DFT results

r²SCAN gives cubic MgAuGe (F-43m, no. 216) an optical transmission window width above the lowest-energy plasmon of 0.00 eV, a spectral width of the hyperbolic region of 0.00 eV, a chroma C* of 32, a CIELAB lightness of 68, a colour coordinate a* of 29 and a yellowness (b*) of 12.

r²SCAN gives monoclinic gallium sesquitelluride (Cc, no. 9) a clamped-ion dielectric permittivity ε(∞) of 9.64, a minimum optical phonon frequency at q = 0 of 41 cm⁻¹ and a highest zone-centre vibrational frequency including the LO shift of 240 cm⁻¹.

r2SCAN+rVV10 gives BiMnSe2I (C2/m) an average volume per atom of 27 Å³ per atom.

r2SCAN+rVV10 gives trigonal Sb2(NH3)O3 (P31m, no. 157) a formation enthalpy of -0.9 eV/atom.